{"formula": "ZnMgTe2", "sg": "Pmc21, #26", "xc": "r2SCAN+rVV10 and r2SCAN", "hole polaron mass [m_e]": 0.94}
{"formula": "InSbP4O14", "sg": "Pna21, #33", "xc": "r2SCAN", "hole Frohlich coupling": 8.91}
{"formula": "ScBO3(10-14) [R-3c] on top of SiO2(001) [P41212]", "xc": "r2SCAN+rVV10", "work of separation [J/m²]": 1.35}
{"formula": "Zn3Cu2Ce", "sg": "P6/mmm, #191", "xc": "r2SCAN", "quadrupole coupling size (Zn) [MHz]": 9.87, "highest NQR line (Zn) [MHz]": 2.91}
{"formula": "CmIrO4", "sg": "P21/c", "xc": "r2SCAN", "field gradient Vzz (Ir) [×10²¹ V/m²]": 7.39, "field gradient's asymmetry (Ir)": 0.99, "quadrupole coupling size (Ir) [MHz]": 146, "highest NQR line (Ir) [MHz]": 83.9}
{"formula": "AlCuAu2", "sg": "P4/mmm, #123", "xc": "r2SCAN", "field gradient Vzz (Au) [×10²¹ V/m²]": -8.49, "field gradient's asymmetry (Au)": 0.41, "quadrupole coupling size (Au) [MHz]": 112, "highest NQR line (Au) [MHz]": 57.7}
{"formula": "Zn2AuBaP", "sg": "I4mm, #107", "xc": "r2SCAN", "quadrupole coupling size (Au) [MHz]": 131, "highest NQR line (Au) [MHz]": 65.7}
{"formula": "Cu2Rh5Cr", "sg": "I4/mmm, #139", "xc": "r2SCAN+SOC", "magnetic anisotropy constant [MJ/m³]": -0.15, "magnetic anisotropy energy [meV per magnetic atom]": -0.099}
{"formula": "Bi4Pt", "sg": "C2/c, #15", "xc": "r2SCAN+rVV10", "field gradient Vzz (Pt) [×10²¹ V/m²]": -2.34, "field gradient's asymmetry (Pt)": 0.09}
{"formula": "ekanite (ThCa2Si8O20)", "case": "at 300 kelvin", "xc": "r2SCAN", "frequency below which heat is carried (50%) [cm-1]": 111}
{"formula": "AuAg5F8", "sg": "I-4, #82", "xc": "r2SCAN", "vibrational free energy (200 K) [meV/atom]": 2}
{"formula": "PtPdSr2", "sg": "P4/mmm, #123", "xc": "r2SCAN", "field gradient Vzz (Pt) [×10²¹ V/m²]": -0.67, "field gradient's asymmetry (Pt)": 0.00}
{"formula": "Ni5Co4", "sg": "I4/m, #87", "xc": "r2SCAN+SOC", "magnetic anisotropy constant [MJ/m³]": -0.076, "magnetic anisotropy energy [meV per magnetic atom]": -0.0051}
{"formula": "GaIn2Ca7", "sg": "C2/c, #15", "xc": "r2SCAN", "field gradient Vzz (In) [×10²¹ V/m²]": 3.98, "field gradient's asymmetry (In)": 0.78, "quadrupole coupling size (In) [MHz]": 74.2, "highest NQR line (In) [MHz]": 11.7, "field gradient Vzz (Ga) [×10²¹ V/m²]": -3.54, "field gradient's asymmetry (Ga)": 0.03}
{"formula": "RhYbSr3O6", "sg": "R-3c, #167", "xc": "r2SCAN", "electrons per atom (filled shells, O 2p)": 5.1, "band centre from the valence band top (filled shells, O 2p) [eV]": -2.92}
{"formula": "Cr2GdLiO8", "sg": "I-4m2, #119", "xc": "r2SCAN+SOC", "orbital moments (spins along c, Gd) [μB]": 0.014, "orbital moments (spins along a, Gd) [μB]": 0.014}
{"formula": "diopside (calcium magnesium metasilicate)", "sg": "C2/c, #15", "case": "V_Mg^0, Mg-rich conditions", "xc": "r2SCAN", "remark": "ends as Ca on Mg's site beside a vacancy of Ca", "formation energy [eV]": 10.6}
{"formula": "WZnO3F2", "sg": "Cmcm, #63", "case": "W_Zn, at the chemical potential limit most favorable to the defect", "xc": "r2SCAN with HSE06 band edges", "remark": "further charges may be stable", "formation energy with Fermi level at valence band top (charge +4) [eV]": -12.16, "formation energy with Fermi level at valence band top (charge +3) [eV]": -9.18, "formation energy with Fermi level at valence band top (charge +2) [eV]": -5.56, "formation energy with Fermi level at valence band top (charge +1) [eV]": -1.70}
{"formula": "AuCu2Sc8", "sg": "C2/m, #12", "xc": "r2SCAN", "field gradient's asymmetry (Cu)": 0.84, "field gradient Vzz (Au) [×10²¹ V/m²]": 10.0, "field gradient's asymmetry (Au)": 0.50}
{"formula": "Cu3CoS4", "sg": "I-42m", "xc": "r2SCAN+SOC", "orbital moments (spins along c, S) [μB]": -0.002, "orbital moments (spins along a, S) [μB]": -0.003}
{"formula": "4H-AlN", "sg": "P63mc", "xc": "r2SCAN", "remark": "signs depend on the cell's orientation", "second-harmonic coefficient (d33) [pm/V]": 1.86, "second-harmonic coefficient (d31) [pm/V]": 0.20}
{"formula": "pyrite platinum diphosphide", "case": "O_P", "xc": "DD-RSH-CAM", "transition level above valence band (+1/0) [eV]": 0.57, "transition level below conduction band (+1/0) [eV]": 0.82, "transition level above valence band (0/-1) [eV]": 0.81, "transition level below conduction band (0/-1) [eV]": 0.57}
{"formula": "AlPt3Hf", "sg": "C2/m, #12", "xc": "r2SCAN", "field gradient Vzz (Hf) [×10²¹ V/m²]": 6.44, "quadrupole coupling size (Hf) [MHz]": 525}
{"formula": "Zr3HfO8", "sg": "I-42m, #121", "case": "N_O, 8i site at (0.25, 0.25, 0.85), under the growth conditions most favorable for the defect", "xc": "r2SCAN with HSE06 band edges", "remark": "further charges may be stable", "formation energy with Fermi level at valence band top (charge +1) [eV]": -0.40}
{"formula": "AuMn3Ti4", "sg": "P4/mmm, #123", "xc": "r2SCAN", "energy above hull [meV/atom]": 38}
{"formula": "Ca4IrSb", "sg": "C2/c", "xc": "r2SCAN", "quadrupole coupling size (Sb) [MHz]": 118, "highest NQR line (Sb) [MHz]": 35.4}
{"formula": "Au3Rb5Cs2O2", "sg": "I4/mmm, #139", "xc": "r2SCAN", "quadrupole coupling size (O) [MHz]": 0.014}
{"formula": "BiRb3F7", "sg": "Cm, #8", "xc": "r2SCAN", "electron effective mass [electron masses]": 17.00}
{"formula": "I-42d ZnSnAs2(100) on F-43m AlAs(100), fit 2", "xc": "r2SCAN+rVV10 with dielectric-dependent hybrid r2SCAN band edges", "remark": "not checked against measurements", "valence offset (film less substrate) [eV]": 0.76, "conduction offset (film less substrate) [eV]": -0.85}
{"formula": "GaAu2Mg4", "sg": "R-3m, #166", "case": "197Au Mössbauer spectroscopy", "xc": "r2SCAN", "quadrupole splitting (Au) [mm/s]": -0.08, "field gradient Vzz (Au) [×10²¹ V/m²]": -0.74, "field gradient's asymmetry (Au)": 0.00}
{"formula": "1T'-molybdenum ditelluride", "case": "p-type transport", "xc": "r2SCAN+SOC", "remark": "The undoped crystal's own electrons and holes change the coefficient by 10 μV/K or more up to 10²⁰ per cm³ at 300 K, up to 10²¹ at 600 K and up to 10²¹ at 900 K, and the second set's often at heavier doping and lower temperature too. Those values, of which some even have their sign reversed, hang on the overlap, and on giving electrons and holes the same relaxation time. r2SCAN can close a real gap", "Seebeck coefficient at 300 K (doping 1e+20 per cm³) [μV/K]": 4}
{"formula": "Y7BBr12", "sg": "R-3, #148", "xc": "r2SCAN+rVV10", "magnetisation [T]": 0.00}